Computed values

| crystal | symmetry | system | method | remark | result |
|---|---|---|---|---|---|
| MgZnO₂ | Pmc2₁, No. 26 | Ni incorporated on the Mg sublattice (Ni_Mg), chemically ordered alloy | r2SCAN with HSE06 band edges | such peaks were too low in GaN; this method missed its lab check on levels | emission maximum assuming radiative electron capture by a center of charge +1 1.12 eV |
| 3C-gallium monophosphide | - | B interstitial defect (Bᵢ) | r2SCAN with HSE06 band edges | a lower state may be missing; a charge may not be stable; such peaks were too low in GaN | emission peak energy for radiative hole capture in charge state 0 0.63 eV |
| silicon carbodiimide nitride (Si₂CN₄) | Aea2, No. 41 | Ru incorporated on the C sublattice (Ru_C) | r2SCAN with HSE06 band edges | such peaks were too low in GaN | emission maximum assuming radiative electron capture by a center of charge 0 1.45 eV |